DFT results

N dangling bond backed by two Si and one Al, with the N replaced by O, near the Si3N4/polar Al0.25Ga0.75N interfaces, 1.1 Å into a-Si3N4 from interface 1, where Si3N4 meets the metal-polar (0001) face of Al0.25Ga0.75N
functional: r2SCAN
remark: one site in one model; shallow levels aren't counted
stable charge state across the Al0.25Ga0.75N band gap: 0.00 e